DFT results

[r²SCAN+SOC] LiAg5 (Pmmm, no. 47), on the lattice of Ag5Cu: calculated E_gap = 0.00 eV
[optB88-vdW] ordered Ba0.5Sr0.5Ta2O6 (P2/m, no. 10) (remark: doubtful): hole effective mass m_h* harmonically averaged over directions = 1.785 mₑ
[PET-OMAD-S (machine-learned potential)] Ga2Au2Ba (I4/mmm, no. 139): volume per atom = 22.4 Å³ per atom
[r²SCAN] Cu2Mg2La (I4/mmm, no. 139): volume per atom = 21.1 Å³ per atom